First-principles data

| crystal | space group | system | theory | remark | result |
|---|---|---|---|---|---|
| Al(CH3)Cl2 adsorbate on D0₂₃-type ZrAl3(110), Al termination | - | - | RPBE//rev-vdW-DF2 | the same calculation in rev-vdW-DF2 missed its lab check on binding energies | harmonic Gibbs free energy of adsorption at 10 Pa and 200 °C 0.20 eV; harmonic Gibbs free energy of adsorption at 10 Pa and 300 °C 0.46 eV; harmonic Gibbs free energy of adsorption at 10 Pa and 400 °C 0.71 eV |
| wz-ZnO with Sc and compensating vacancies on 8.33% and 4.17% of the cation lattice sites, respectively | - | no applied stress, one SQS realization with cell contents Zn42Sc4O48 | DFT-PBEsol | not checked against measurements | static dielectric tensor component ε11 = ε22 at constant strain (3 ∥ c) 9.42; static dielectric constant parallel to c at constant strain, ε∥^S 19.03 |
| rupture of the Si-O bond of Si(OH)2-O in cyclic Si(OH)2O(SiH2O)4 by HF2⁻ in water, Si(OH)2O(SiH2O)4 serving as a cluster model of SiO2 | - | 3 added explicit waters, c(etchant) = 1 mol/L, along the associative path | ωB97M-V/SMD//B3LYP-D4 | this method missed its lab check | ΔE_elec of the intermediate (adduct) vs. separated reactants -56.0 kJ mol⁻¹ |
| ordered Hf0.5Zr0.5O2 | No. 7 | complex of substitutional La on the Hf site and substitutional Ta on the Hf site, ordered alloy, lowest-energy configuration for each charge state | DFT-HSE06 | the spin is unsure; not checked against measurements | V_rel (q = -2, EF = VBM) 13.8 Å3; relaxation volume of the defect with charge -2, electron chemical potential at the CBM 10.3 Å3; strain derivative of the defect formation energy, dE_f/dε, for biaxial tension in the (001) plane, q = -2, EF at the VBM -167 meV/%; dE^f/dε under [100] uniaxial tension, charge state -2, EF = EV -27 meV/% |